First-principles data

Within HSE12, Cu$_{2}$Al$_{3}$ (P$\bar{3}$m1, no. 164) is found to have a near-Fermi-level density of states (DOS, window half-width ≈ 0.2 eV) of 0.166 states/eV per atom. La$_{4}$Pb$_{2}$O (I4/mmm, no. 139) (at the lattice parameters of La$_{4}$Sn$_{2}$O) was studied in vdW-DF (remark: doubtful: the average over energy may be far from the value at the Fermi level itself, and can even change the other way), where its near-Fermi-level density of states (DOS, window half-width ≈ 0.2 eV) equals 1.247 states/eV per atom.